DFT results

- the reaction SiI(CH3)3* → Si(CH3)3* + I* on Cu(111): RPBE//rev-vdW-DF2 (remark: not checked against measurements) energy of reaction with all species adsorbed separately -0.23 eV
- α-cristobalite SiO2(101) surface with a single-silanol density of 4.9 nm⁻², reaction O-SiH2(NHtBu)* → O-SiH2(NH2)* + Me2C=CH2 (alkene elimination; following O-H* + SiH2(NHtBu)2 → O-SiH2(NHtBu)* + tBuNH2; the grafted Si is bonded to one O of the surface), periodic surface cell, 1.63 nm²: r²SCAN+rVV10 d(O–H) at the TS (bond formed) 1.40 Å, d(N–H) at the TS (bond formed) 1.02 Å, transition-state interatomic distance of the N–C bond broken in the reaction 2.26 Å, transition-state interatomic distance of the C–H bond broken in the reaction 1.25 Å, transition-state interatomic distance of the O–H bond broken in the reaction 2.29 Å, lower limit of the transition-state imaginary frequency 469 cm⁻¹
- Os [No. 194], intrinsic I1 fault on the (0001) plane, 3% tensile strain normal to the plane, including the work done against the constant normal stress: LDA on r²SCAN geometries (remark: not checked against measurements) planar fault energy 327 mJ/m²
- decomposition AlBr3* → AlBr2* + Br* over Al-terminated γ-TiAl(110): rev-vdW-DF2 (remark: this method puts whole depositions too far uphill) energy of reaction with all species adsorbed separately 0.03 eV
- a-InZnO (In:Zn = 1:2), Zn atom (bonded to 4 O at 1.91 to 2.08 Å) (the lower in coupling of 2 such), defect-free, melt-quenched sample 2: DFT (r2SCAN) (remark: such values missed their lab check; a learned potential made the glass) ⁶⁷Zn quadrupole coupling constant (C_Q) -23.3 MHz, quadrupolar asymmetry parameter ηQ 0.65
- wurtzite BN, 180° domain wall, (11-20) wall plane, armchair-oriented inversion boundary: LDA on r²SCAN+rVV10 geometries (remark: not checked against measurements) domain wall energy density 997.4 mJ/m², areal energy barrier for rigid domain-wall motion by one step 992.3 mJ/m²
- fourth intermediate in the aqueous cleavage of the Si-N bond of Si(NH2)2(OH)-NHSiH3 (a cluster model of silicon nitride) by acetic acid, 3 further explicit waters, etchant at 1 mol/L, associative path; at this point: adduct: ωB97M-V/SMD//B3LYP-D4 Wiberg bond order (WBO) of the silicon–nitrogen bond to the leaving group 0.66, IAO partial charge of the central Si 1.74 e, IAO atomic charge on the departing N atom -1.19 e
- the gas-phase dissociative ionization e⁻ + ZrCl3(NMe2) → ZrCl2(NMe2) + Cl⁺ + 2 e⁻: r²SCAN-D4//ωB97X-D3(BJ) (remark: not checked against measurements) thermodynamic threshold energy at 0 K 18.05 eV
- bare molybdenum(110), reaction BuPO3H2 → O2P(OH)Bu* + H* (by O-H scission; BuPO3H2 = butylphosphonic acid), simulation cell cross-section 1.12 nm²: RPBE//r²SCAN+rVV10 (remark: not checked against measurements) reaction energy with the products still adsorbed and the surface annealed, referenced to the separated reactants -1.86 eV
- amorphous HfO2 with 6.7 OH per nm², reaction O-H* + Si(nPr)(OMe)3 → O-Si(nPr)(OMe)2* + MeOH (Si(nPr)(OMe)3 = trimethoxy(propyl)silane), 1.19 nm² cell: r²SCAN+rVV10 (remark: this method missed its lab check on barriers; one patch of a glass that a learned potential made) reaction barrier from the adsorbed state 0.72 eV, ΔE‡ relative to the separated reactants -0.82 eV
- the bcc Mo(110) / 6 atomic planes of O-terminated monoclinic MoO2(010) / bcc Mo(110) junction, listed from the bottom up, matched at 12:3:12 surface cells, strained by up to 2.8%, each crystal's close-packed rows turned from the last one's by 12° then 12°: DFT (PBEsol) (remark: the same calculation in r2SCAN missed its lab check; an idealized interface; a layer is distorted or partly rebuilt; a lower structure may exist) interfacial adhesion energy of the top Mo on MoO2 3.35 J/m²
- AlN (aluminum nitride), Fe interstitial (Fe_i): r²SCAN with HSE06 band edges (remark: a lower state may be missing; a charge may not be stable) lowest stable charge state -1 e
- orthorhombic (Pca2_1) HfO2(001) ferroelectric capacitor with Pd(111) electrodes at zero bias, 8 cation planes thick, fcc Pd strained to fit the film, abrupt single-domain model, polarization counted from cubic fluorite, planes counted from the interface that the polarization points away from: r²SCAN+rVV10 (remark: not checked against measurements; the electrode is strained by up to 5.3%; an electrode reconstructed) out-of-plane polar off-centering of cations relative to anions in cation plane 2 0.31 Å, out-of-plane polar off-centering of cations relative to anions in cation plane 3 0.32 Å, out-of-plane polar off-centering of cations relative to anions in cation plane 4 0.32 Å, out-of-plane polar off-centering of cations relative to anions in cation plane 5 0.32 Å, out-of-plane polar off-centering of cations relative to anions in cation plane 6 0.33 Å, out-of-plane polar off-centering of cations relative to anions in cation plane 7 0.35 Å
- h-BN monolayer, free-standing, with a 21.8° tilt grain boundary of 5- and 7-membered rings with like-atom B-B bonds, and one Ag atom, adsorbed state for incidence from below: r²SCAN+rVV10 net atomic charge of Ag from Bader analysis 0.04 e, Hirshfeld-partitioned spin magnetization on Ag 0.75 μ_B, net spin moment 1 μ_B, d_min(Ag–B) 2.59 Å
- a-InGaZnO (In:Ga:Zn = 3:1:2), O atom (of a hydroxyl; neighbours In at 2.14 Å (which has 6 O), In at 2.19 Å (6 O); H at 0.979 Å; 0.98 Å from the defect) at interstitial H (charge -1; as a hydroxyl; nearest metals Zn at 2.2 Å, In at 2.4 Å, In at 2.6 Å, In at 2.7 Å and Ga at 3.0 Å): HSE06 ΔSCF on r²SCAN geometries (remark: a learned potential made the glass; metals trap two of the electrons, and in HSE06 such forms are almost never as stable as charge +1; without the cell's charged background, about 0.2 eV higher per unit of positive charge) O 1s core-level shift (CLS) from the mean O binding energy in the pristine film 0.49 eV
- amorphous In-Ga-Zn oxide (In:Ga:Zn = 3:2:1), Ga atom (bonded to 4 O at 1.84 to 1.89 Å), defect-free, quenched sample 1: LAK on r²SCAN geometries (remark: such values missed their lab check; a learned potential made the glass) gallium-71 quadrupolar coupling C_Q 19.6 MHz
- diamond (C), F interstitial (F_i): DFT (r2SCAN) (remark: the spin is unsure; a lower state may be missing) unpaired electron count at charge +1 0.0, unpaired electron count at charge 0 1, unpaired electron count at charge -1 0.0, μ_F in the PAW sphere at defect charge state q = 0 0.04 μ_B
- polar Pca2₁ Hf0.5Zr0.5O2 containing La on 6.25% of cation sites together with compensating O-site vacancies on 1.56% of O sites, (111) film, +1% biaxial strain, one Hf15Zr15La2O63 SQS, lowest-barrier unconstrained switching path found, 32 f.u.: r²SCAN+rVV10 average volume per cation in the transition-state structure 34.40 Å3, calculated band-gap energy (at the transition state) 4.2 eV
- β-Si3N4 (0001) with surface densities of 6.0 nm⁻² for NH2 and 6.0 nm⁻² for NH, surface N atom (bonded to H and Si, and to Hf of the adsorbate; 0.1 Å above the adsorbate-free surface's top heavy atom; one of 2 alike) beside the adsorbed product of the step N-H* + N-Hf(NEtMe)3* → (N)2Hf(NEtMe)2* + HNEtMe (earlier: Hf(NEtMe)4 binds at N-H and loses NEtMe as HNEtMe), adsorbed at a surface density of 0.67 × 10¹⁴ per cm²: r²SCAN ΔSCF on r²SCAN+rVV10 geometries (remark: its lab check passed, but had no case like this; the product may have lower forms) BE(N 1s) relative to E_vac of the surface prior to adsorption (single-line experimental calibration) 400.54 eV, nitrogen 1s core-electron binding energy shift (ΔCEBE) from the same level in the substrate 0.12 eV, initial-state term of ΔEB(N 1s) relative to the substrate line 0.04 eV, final-state component of the N 1s CLS (referenced to the substrate line) 0.08 eV
- hydrogenated amorphous silicon carbide (a-SiC:H, 42 at.% H, Si40C44H60 cell), reaction Si-Si + H2O → Si-OH + H-Si of one molecule with one Si-Si bond, one bond selected for low TS energy, r = 2.4 Å, CN(attacked Si) = 3 C + 1 Si, CN(leaving Si) = 3 C + 1 Si, angles to the bond at the leaving atom 96°, 101° and 118°: PBE0-D3(BJ) on r²SCAN+rVV10 geometries (remark: barely checked against measurements; the glass is a bond-switching model; other bonds change too; probably about 0.2 eV too low, to judge by coupled cluster on molecules) transition state energy ETS (referenced to the free gas and pristine glass) 1.42 eV, activation energy relative to the molecule's lowest-energy state next to the bond 1.79 eV
- 4H-SiC [P63mc], As on Si's site next to interstitial O, 4H polytype, charge 0, spin 1/2, on the quasi-cubic site of Si, about C1 symmetry, nucleus: C with 4 Si at 1.88 to 1.90 Å, 3.6 Å from the atom with the most spin: PBEsol on HSE06 geometries (remark: this charge is never the stable one; probably depends on the cell's size) A_iso(¹³C) 32.6 MHz, anisotropic ¹³C HFC A_aniso (A∥ = A_iso + 2A_aniso) 0.23 MHz, net unpaired spin inside the atomic Voronoi polyhedron 0.007 electrons
- clean (110) surface of niobium: PBEsol on r²SCAN+rVV10 geometries electron work function 4.6 eV
- polar Pca2₁ HfO2 containing In on 18.8% of cation sites together with compensating O-site vacancies on 4.69% of O sites, stress-free, one Hf26In6O61 SQS, monodomain, 1 = long axis, 3 = polarization direction with fluorite as the nonpolar reference: DFT (PBEsol) (remark: not checked against measurements) elastic tensor component C44 61 GPa, elastic tensor component C55 51 GPa, elastic tensor component C66 87 GPa
- SiO2/Si(110) interface, O atom (bonded to 2 Si at 1.59 to 1.72 Å with an angle of 131°; 2.3 Å from the defect's centre; 1.2 Å into the amorphous SiO2 from the interface) at interstitial H (charge -1; 0.1 Å into the Si from the interface) in a stack: HSE06 ΔSCF (remark: atoms' shifts narrowly missed their lab check; one small model of the interface) O 1s binding energy shift with respect to the same atom without the defect -1.31 eV
- a-InGaZnO (In:Ga:Zn = 1:2:1), O atom (bonded to 1 In and 2 Ga; 3.47 Å from the defect) at an O vacancy (charge 0; the missing O was bonded to 1 In, 2 Ga and 1 Zn; nearest metals Ga at 1.6 Å, In at 1.7 Å, Ga at 2.1 Å, Zn at 2.5 Å and Zn at 3.6 Å): HSE06 on r²SCAN geometries (remark: such values missed their lab check; a learned potential made the glass) ¹⁷O quadrupole coupling constant (C_Q) 6.82 MHz
- a-InZnO (In:Zn = 1:5), O atom (bonded to 4 Zn; 3.63 Å from the defect) at interstitial H (charge -1; as a hydroxyl; nearest metals Zn at 2.4 Å, Zn at 2.5 Å, Zn at 2.5 Å, Zn at 2.6 Å and Zn at 2.7 Å): DFT (r2SCAN) (remark: not checked against measurements; a learned potential made the glass; metals trap two of the electrons, and in HSE06 such forms are almost never as stable as charge +1; includes a lasting rearrangement of the glass; without the cell's charged background, about 0.2 eV higher per unit of positive charge; with the core hole its sign may differ) initial-state O 1s core-level binding energy shift relative to the O average in the defect-free film -0.63 eV, initial-state oxygen 1s core-electron binding energy minus that of the same atom without the defect -0.68 eV
- gaseous SiHCl: ωB97X-D3(BJ) electric dipole magnitude 1.05 D
- a-InGaZnO (In:Ga:Zn = 3:1:1), In atom (neighbours O at 2.11, 2.13, 2.16, 2.16, 2.17 and 2.33 Å; nearest metal Zn at 3.11 Å; 2.46 Å from the defect) at interstitial H (charge +1; as a hydroxyl; nearest metals In at 2.4 Å, In at 2.5 Å, In at 2.6 Å, Ga at 3.1 Å and In at 3.1 Å): DFT (r2SCAN) (remark: such values missed their lab check, which had only other elements; a learned potential made the glass) ¹¹⁵In NQCC (C_Q) -151 MHz, quadrupolar asymmetry parameter ηQ 0.71
- the gas-phase dissociative ionization e⁻ + MoCp(CO)(NO) → Mo(CO)(NO)⁺ + Cp + 2 e⁻: ωB97M-V//ωB97X-D3(BJ) (remark: not checked against measurements; the double hybrid and the other functionals disagree; spin-contaminated) thermodynamic threshold energy at 0 K 11.46 eV
- clean Si-Co-Si trilayer-terminated CoSi2(111), S atom (bonded to 2 C, and to Co of the surface) of intact adsorbed thiophene, adsorbed at a surface density of 0.91 × 10¹⁴ per cm²: r²SCAN+rVV10 S–C bond length 1.84 Å, interatomic distance of the S-Co bond (adsorbate to substrate) 2.23 Å, height along the surface normal, measured from the adsorbate-free slab's topmost heavy atom 1.7 Å
- electron-attachment-induced fragmentation of vapor-phase PtCl(CO)2 into Pt(CO)2⁻ and neutral Cl: CCSD(T)//ωB97X-D3(BJ) (remark: not checked against measurements) thermodynamic threshold energy at 0 K 1.10 eV
- dimer-reconstructed Ge(100)-(2×1) surface with each dimer atom capped by one Cl, etch step (*Ge)2GeCl2 + HCl(g) → (*Ge)GeCl3 + *GeH (HCl breaking the Ge-Ge back bond; once the site has reacted with 1 HCl), 1.28 nm^2 surface supercell: RPBE//r²SCAN+rVV10 (remark: r2SCAN+rVV10 missed its lab check on barriers; includes the strain of a crowded layer) energy barrier from the adsorbed state 1.72 eV, saddle-point energy relative to the separated reactants 1.78 eV, backward reaction barrier 1.25 eV, effective activation energy Ea,eff (largest uphill climb from any state to a later one) 1.78 eV